formula  space group  case  functional  remark  result
NiSi2  Fm-3m  fluorite-type structure, in shear on (001) along [110], other stresses relaxed  RPBE  -  Cauchy shear stress τ under 21% shear deformation 11.0 GPa; Cauchy shear stress τ under 24.5% shear deformation 12.6 GPa; Cauchy shear stress τ under 28% shear deformation 13.9 GPa
gaseous Pd(NH2)(acac)  -  name: (acetylacetonato)(amido)palladium  G0W0@ωB97X-D3(BJ)//ωB97X-D3(BJ)  not checked against measurements  electron binding energy of occupied level 13, numbered downward from the highest with degenerate levels taken together 15.2 eV; electron binding energy of occupied level 14, numbered downward from the highest with degenerate levels taken together 15.5 eV; electron binding energy of occupied level 15, numbered downward from the highest with degenerate levels taken together 16.3 eV; electron binding energy of occupied level 16, numbered downward from the highest with degenerate levels taken together 16.7 eV; electron binding energy of occupied level 17, numbered downward from the highest with degenerate levels taken together 17.7 eV; electron binding energy of occupied level 18, numbered downward from the highest with degenerate levels taken together 19.4 eV
ZrHfO4  Pc  N_O–Y_Zr, an ordered alloy, in its lowest form at each charge  r2SCAN meta-GGA  not checked against measurements  relaxation volume in charge state +1 with the Fermi level at the valence band maximum 11.3 Å^3; ΔV_rel (q = +1, EF = EC) 13.4 Å^3
amorphous HfO2 with 6.7 OH per nm², then modified (added HCl: 0.8 per nm²)  -  recoil ejection of HfCl from the surface, kick along the outward normal to the group HfCl as a whole, which has 6 Hf-O bonds to the surface and whose Hf lies 3.26 Å below the highest atom, 1.19 nm² cell at 0 K  PBEsol on r2SCAN geometries  not checked against measurements; a learned potential made the glass  unrelaxed removal energy of neutral HfCl (all atoms fixed) 20.88 eV
monoclinic ZrO2  P21/c  Hf_Zr–N_O, charge 0, spin 1/2, on the O site with 3 Zr at a mean 2.09 Å, about C1 symmetry, nucleus: O with 3 Zr at 2.05 to 2.15 Å, 2.83 Å from the atom with the most spin  HSE06 hybrid DFT  this charge is never the stable one; the sign means little, as η is near 1  ¹⁷O NQCC -0.50 MHz; EFG asymmetry parameter η 0.95
Aurivillius-phase Ta2Bi2SrO9  Cmc21  Mn_i  r2SCAN meta-GGA  a lower state may be missing  number of unpaired spins in charge state +1 4; local magnetic moment on the Mn atom in charge state +6, within its PAW sphere 1.22 μ_B; local magnetic moment on the Mn atom in charge state +5, within its PAW sphere 1.90 μ_B; local magnetic moment on the Mn atom in charge state +4, within its PAW sphere 2.67 μ_B; local magnetic moment on the Mn atom in charge state +3, within its PAW sphere 3.40 μ_B; local magnetic moment on the Mn atom in charge state +2, within its PAW sphere 3.07 μ_B
gas-phase dissociative ionization e⁻ + Pd(OH)(Me-amd) → Pd(Me-amd)⁺ + OH + 2 e⁻  -  Me-amd: N,N'-dimethylacetamidinato  B2GP-PLYP-D3(BJ)//ωB97X-D3(BJ)  not checked against measurements  0 K thermochemical threshold energy 9.43 eV
PtSi  Pnma  reconfigured defect derived from C substituting for Pt  GGA-PBEsol  not checked against measurements; a lower pair with a displaced host atom isn't counted; the crystal distorts easily, so it may depend on the cell; a host atom left its site as it relaxed  formation energy above that of the most favorable C site, at the Pt-rich extreme where the formation energy of a native defect falls to zero 0.00 eV; formation energy above that of the most favorable C site, at the Si-rich extreme where the formation energy of a native defect falls to zero 0.00 eV; relative formation energy of C (most stable site = 0) at chemical potentials midway between the two limits 0.00 eV
a-InGaZnO (In:Ga:Zn = 3:2:1)  -  In atom (bonded to 5 O; to 6 O without the defect; 2.10 Å from the defect) at an O vacancy (charge 0; the missing O was bonded to 3 In and 1 Zn; nearest metals In at 1.9 Å, Zn at 1.9 Å, In at 2.1 Å, In at 3.2 Å and Zn at 3.5 Å)  LAK on r2SCAN geometries  such values missed their lab check, which had only other elements; a learned potential made the glass; it may ionize in a larger cell  nuclear quadrupole interaction constant C_Q(¹¹⁵In) 146 MHz
amorphous Al2SiO5  -  reaction Si-O + H2 → Si-H + H-O of one molecule with one Si-O bond, at one 1.57 Å bond picked for a low transition state, with the attacked Si bonded to 4 O, and the leaving O to 1 Si and 1 Al at an angle of 147° to the bond  r2SCAN+rVV10  this method missed its lab check on reaction energies; a learned potential made the glass; the search is unsure in glasses with a metal; the attacked bond doesn't fully break  reaction free energy (25 °C, 1 bar of each gas) 1.43 eV; reaction free energy (400 °C, 1 bar of each gas) 1.93 eV; reaction free energy (900 °C, 1 bar of each gas) 2.60 eV
unsupported 6-cation-layer Hf0.5Zr0.5O2 (001) slab cleaved from the antipolar Pbca phase  -  indexed on a 10.0 × 5.2 × 5.1 Å cell, Hf and Zr in alternate planes, bare, doped with 1 Ti for Hf per 53 Å² cell, dopants in the second cation layer  LDA on r2SCAN+rVV10 geometries  the same calculation in r2SCAN+rVV10 missed its lab check; includes a lasting rearrangement of the host  titanium segregation energy E_seg (zero at mid-film, negative = more stable) -0.117 eV per Ti
a-Ga-Zn-O (cation ratio Ga:Zn = 1:5)  -  Zn atom (bonded to 4 O at 1.95 to 2.05 Å), defect-free, quenched sample 5  LAK on r2SCAN geometries  such values missed their lab check; a learned potential made the glass  zinc-67 quadrupolar coupling C_Q 22.8 MHz
ferroelectric NbLiO3  -  Ni_Nb, with the pure elements as reservoirs  rev-vdW-DF2 with HSE06 band edges  not checked against measurements  formation energy ΔEf with the Fermi level at the center of the bandgap 8.76 eV; most stable charge state with the Fermi level at midgap -2 e
zircon-type ZrSiO4  -  v_Zr, net spin 2 μB at charge +2 and 1 μB at charge +1  r2SCAN meta-GGA  the spin is unsure; from an extrapolated curve; such values missed their lab check  Franck–Condon relaxation energy in charge state +2 after a vertical transition from charge state +1 0.65 eV; mean number of phonons emitted (Huang–Rhys factor) on relaxing in charge state +2 from the charge +1 geometry 14
MoO2Br2(a) → MoOBr2(a) + O(a) on Si-terminated Mo3Si(110) predosed to a coverage of 14.8 H atoms/nm²  -  1.35 nm² cell  rev-vdW-DF2  this method missed its lab check on clean surfaces' barriers; the barrier may be too high, as the path starts above the reactants' lowest state; the layer rearranges into a higher form than its reference, and a lower one may exist  apparent activation energy relative to the gas-phase reactant -1.71 eV; transition-state destabilization relative to the clean surface, both energies referenced to the gas (positive = less stable) 0.90 eV
Si-I  -  Ga_Si–Ga_Si, net spin 1 μB at charge -1 and 0 μB at charge -2  DD-r2SCAN  the pair isn't bound at some charges  ε(1-/2-) − Ev 0.88 eV; Ec − ε(1-/2-) 0.27 eV